First-principles data

[DFT (r2SCAN)] Pd5AgSn3 (P63/mcm), neutral Sn vacancy, 36-atom cell, from the pure elements: formation energy = 1.57 eV
[DFT (PBEsol)] Sc3Ga3Al2N8 (P-4), neutral scandium-on-gallium antisite defect (Sc_{Ga}) (site 2 of 2), vs. pure elements, 32 atoms/cell: formation energy = -1.96 eV
[DFT (r2SCAN)] CaHg2 (P6/mmm), neutral calcium vacancy defect (Vac_{Ca}), 36-atom supercell, Hg-rich conditions: formation energy = 0.70 eV
[r2SCAN+rVV10] Li2MnF5 (C2/c), neutral fluorine vacancy defect (Vac_{F}) (next to 2 Li and 1 Mn), vs. pure elements, 32 atoms/cell: formation energy = 4.30 eV
[DFT (PBEsol)] La3Ga3Al (P-1), neutral aluminum-on-gallium antisite defect (Al_{Ga}) (next to 1 Al and 1 Ga), vs. pure elements, 28 atoms/cell: formation energy = 0.57 eV
[DFT (PBEsol)] Al7P3As4 (R3m), neutral phosphorus vacancy defect (Vac_{P}) (site 1 of 3), vs. pure elements, 56 atoms/cell: formation energy = 3.84 eV
[PET-OMat-S (machine-learned potential)] La3IrIn3Sn2 (P31m), neutral iridium-on-indium antisite defect (Ir_{In}), vs. pure elements, 27 atoms/cell: formation energy = 0.78 eV
[PET-OMat-S (machine-learned potential)] Ti3Ta2NbRu6 (I4/mmm), neutral ruthenium vacancy defect (Vac_{Ru}) (next to 2 Nb, 2 Ta and 4 Ti), vs. pure elements, 24 atoms/cell: formation energy = 1.79 eV
[SevenNet-0 (machine-learned potential)] TlPdF3 (Pm-3m), neutral Pd vacancy, 40-atom cell, from the pure elements: formation energy = -0.71 eV
[DFT (LDA)] Ga9NAs8 (P31m), neutral hydrogen interstitial (H_{i}), vs. pure elements, 36 atoms/cell (remark: doubtful: it includes the strain energy of another functional's geometry): formation energy = 0.24 eV
[WC] Zr2Rh3Si (R-3m), neutral Rh-on-Si antisite, 24-atom cell, from the pure elements (remark: doubtful: it includes the strain energy of another functional's geometry): formation energy = 1.81 eV
[vdW-DF-C09] Mg6GaO8 (Fm-3m), neutral O vacancy (5-fold site), 30-atom cell, from the pure elements (remark: doubtful: it includes the strain energy of another functional's geometry): formation energy = 1.56 eV
[rVV10] In7GaSe7S (Pm), neutral oxygen interstitial (O_{i}), vs. pure elements, 32 atoms/cell: formation energy = -2.16 eV
[GAM] In8P5As2Sb (Amm2), neutral indium vacancy defect (Vac_{In}) (site 2 of 4), vs. pure elements, 32 atoms/cell (remark: doubtful: it includes the strain energy of another functional's geometry): formation energy = 1.31 eV
[DFT (LDA)] InAl5As5Sb (Cm), neutral hydrogen interstitial (H_{i}), vs. pure elements, 36 atoms/cell (remark: doubtful: it includes the strain energy of another functional's geometry): formation energy = 1.01 eV
[MACE-MPA-0 (machine-learned potential)] Al5BN3As3 (P3m1), neutral boron-on-aluminum antisite defect (B_{Al}) (site 1 of 5), vs. pure elements, 48 atoms/cell: formation energy = 3.55 eV
[hybrid DFT (HSE06)] V4Cr3Ru (Pmmm), neutral vanadium vacancy defect (Va_{V}) (next to 4 Cr and 4 Ru), vs. pure elements, 32 atoms/cell (remark: doubtful: it includes the strain energy of another functional's geometry): formation energy = 4.62 eV
[HSE06+D3(BJ)] Zr5P2Se4 (C2/m), neutral phosphorus-on-selenium antisite defect (P_{Se}) (6-fold site), vs. pure elements, 33 atoms/cell (remark: doubtful: it includes the strain energy of another functional's geometry): formation energy = 0.07 eV
[DFT (r2SCAN)] Nb6WC2N5 (P1), neutral nitrogen vacancy defect (Vac_{N}) (site 3 of 5), vs. pure elements, 28 atoms/cell: formation energy = 4.15 eV
[DFT (PBEsol)] AmOBr (americium oxybromide) (P4/nmm), neutral americium vacancy defect (Vac_{Am}), vs. pure elements, 24 atoms/cell (remark: doubtful): formation energy = 6.69 eV
[DFT (LDA)] TiSi3TaC5 (P3m1), neutral titanium vacancy defect (Vac_{Ti}), vs. pure elements, 40 atoms/cell (remark: doubtful: it includes the strain energy of another functional's geometry): formation energy = 6.12 eV
[OFR2] Mg2ScZn (F-43m), neutral zinc vacancy defect (Vac_{Zn}), vs. pure elements, 32 atoms/cell (remark: doubtful): formation energy = 1.88 eV
[hybrid DFT (HSE06)] Pb2SnS2Se (Pm), neutral Pb vacancy (site 3 of 4), 24-atom cell, from the pure elements (remark: doubtful: it includes the strain energy of another functional's geometry): formation energy = 1.65 eV
[r2SCAN+D3(BJ)] CsRbHgSn (Amm2), neutral cesium-on-rubidium antisite defect (Cs_{Rb}), vs. pure elements, 32 atoms/cell (remark: doubtful: it includes the strain energy of another functional's geometry): formation energy = -0.11 eV
[DFT (PBEsol)] Co2Pt (I4/mmm), neutral Co vacancy, 27-atom cell, Pt-rich: formation energy = 1.70 eV
[PET-MAD-S 1.6+D3(BJ) (machine-learned potential)] SnZnSe2 (P6_3mc), neutral tin vacancy defect (Vac_{Sn}), vs. pure elements, 32 atoms/cell: formation energy = 2.03 eV
[DFT (PBEsol)] CrAl7 (Fm-3m), neutral chromium-on-aluminum antisite defect (Cr_{Al}) (next to 12 Al), 32-atom supercell, Al-rich conditions: formation energy = -0.57 eV
[SevenNet-l3i5 (machine-learned potential)] BaY2O4 (barium yttrium oxide) (Fd-3m), neutral oxygen vacancy defect (Vac_{O}), vs. pure elements, 28 atoms/cell: formation energy = 6.73 eV
[DFT (PBEsol)] angelellite (Fe4As2O11), neutral oxygen vacancy defect (Vac_{O}) (site 2 of 6), vs. pure elements, 34 atoms/cell (remark: not the ground state): formation energy = 2.01 eV
[hybrid DFT (HSE06)] GaAl2BAs4 (Pmm2), neutral boron vacancy defect (Vac_{B}), vs. pure elements, 64 atoms/cell (remark: doubtful: it includes the strain energy of another functional's geometry): formation energy = 2.30 eV
[OFR2] Au7AgGa2Sb2 (I4/mmm), neutral gold vacancy defect (Vac_{Au}) (10-fold site), vs. pure elements, 24 atoms/cell (remark: doubtful: it includes the strain energy of another functional's geometry): formation energy = 0.76 eV
[HSE06+D3(BJ)] AlPSe3 (C2/m), neutral selenium vacancy defect (Vac_{Se}) (next to 2 Al and 1 P), vs. pure elements, 30 atoms/cell (remark: doubtful: it includes the strain energy of another functional's geometry): formation energy = 2.50 eV